DFT results

HSE06 gives Ni2DySi2 in No. 139 a computed bandgap of 0.00 eV.
HSE06 predicts that Hf2BN in Cmcm has an electronic density of states near the Fermi level (within about 0.4 eV) of 0.237 states/eV per atom.
N12 predicts that Cu2ZnSiS2Te2 in Fmm2 has an E_f of -0.27 eV/atom.
HSE12s predicts that Au2SmSi2 in No. 139 has an electronic density of states near the Fermi level (within about 0.2 eV) of 0.280 states/eV per atom, a spin polarization near the Fermi level of 16.90 % and a maximum site-projected spin moment of 5.878 μ_B.
PBEsol predicts that In8N4P2SbAs in No. 1 has an electronic density of states near the Fermi level (within about 0.4 eV) of 0.202 states/eV per atom and a mixing energy relative to In4N2PAs and In4N2PSb in the Cm structure of 6.206 meV atom⁻¹.
HISS gives the (11-20) surface of In3AlO6 in P-6m2 (5.1 Å film) a computed bandgap of 3.33 eV.
r²SCAN gives ScMo2In4 in I4/mmm a computed bandgap of 0.00 eV.
r²SCAN predicts that the (11-20) surface of Sc2Zr3Zn2 in R3m (11.9 Å film) has a mean nearest-neighbor separation of 2.801 angstrom, a z_max − z_min of the slab's atomic positions of 10.03 angstrom and a shortest interatomic distance d_min of 2.585 angstrom.